Computed values

When GeNi3S2Se2 (C2) is calculated with DFT-r2SCAN, the vibrational free energy F_vib at T = 50 K is 35 meV per atom, the vibrational free energy F_vib at T = 100 K is 31 meV per atom, the vibrational free energy F_vib at T = 200 K is 13 meV per atom, the vibrational free energy F_vib at T = 298 K is -16 meV per atom, the vibrational free energy F_vib at T = 600 K is -145 meV per atom and the vibrational free energy F_vib at T = 1000 K is -375 meV per atom.
When BaCoLa2S5 (I4/mcm) is calculated with DFT-r2SCAN, the vibrational free energy F_vib at T = 50 K is 31 meV per atom, the vibrational free energy F_vib at T = 100 K is 26 meV per atom, the vibrational free energy F_vib at T = 200 K is 6 meV per atom, the vibrational free energy F_vib at T = 298 K is -25 meV per atom, the vibrational free energy F_vib at T = 600 K is -163 meV per atom and the vibrational free energy F_vib at T = 1000 K is -405 meV per atom.